| compound | case | theory | remark | principal ¹¹B hyperfine coupling constant of smallest magnitude [MHz] | ¹¹B principal hyperfine component A_2 (intermediate in magnitude) [MHz] | principal ¹¹B hyperfine coupling constant with the largest absolute value [MHz] | core-polarization contribution to the ¹¹B isotropic hyperfine coupling constant [MHz] |
|---|---|---|---|---|---|---|---|
| cubic BN | pair made of N-site S and a N vacancy defect, charge +1, spin 1/2, about Cs symmetry, nucleus: B with 4 N at 1.55 to 1.56 Å, 2.48 Å from the atom with the most spin, mean of 3 alike | HSE06 | a lower, rearranged state exists; in a test radical the isotropic part was over 25% off the all-electron value | 7.12 | 7.36 | 10.4 | -0.63 |